* anticotunnite Mg2Si, Al_{Si} center, site fraction 1/16: r2SCAN DOS within ~0.4 eV of EF 0.210 states/eV per atom
* montebrasite (LiHAlPO5), Sb_{P} center, site fraction 1/4: r2SCAN+D3(BJ) ΔE_sub 5.55 eV
* R-Nb2O5 [C2/m], P substituting for O (next to 3 Nb), 1 in 30: r2SCAN ΔE_sub 6.77 eV
* HfNb2Ti3C6 [C2/m], neutral V_{C} center (site 2 of 2), 36-atom cell, μi = μi(pure element): PET-OMat-S (machine-learned potential) formation energy 0.55 eV
* CaCu2AlS4 [I-42m], Cd_{Al} center, site fraction 1/4: r2SCAN lattice parameter a 6.349 Å, c-axis length 7.541 Å, doped-site bond distance d_avg, averaged over the 4 nearest neighbours 2.483 Å, relative variation of the volume per atom 1.122 %
* Zn2SiO4 [I-42d], Pt_{Si} center, site fraction 1/4: r2SCAN lattice parameter a 7.125 Å, c-axis length 6.392 Å, doped-site bond distance d_avg, averaged over the 4 nearest neighbours 1.954 Å, relative variation of the volume per atom 1.972 %
* AuCu2Sn3 [P6_3/mmc], In_{Sn} center (next to 3 Au and 3 Cu), site fraction 1/18: BEEF-vdW DOS within ~0.4 eV of EF 0.361 states/eV per atom
* Mg2Ga2AlVS6Se2 [Cm]: MACE-MPA-0 (machine-learned potential) Hill shear modulus 18.53 GPa, E_Hill 47.37 GPa, ω_max(Γ) of the simulation cell 446.6 cm-1, mixing energy relative to MgGaAlS3Se and MgGaVS3Se in the Cm structure -6.876 meV per atom, polycrystalline Poisson's ratio ν (Hill average) 0.278, longitudinal sound velocity vl (polycrystalline) 4.406 km s⁻¹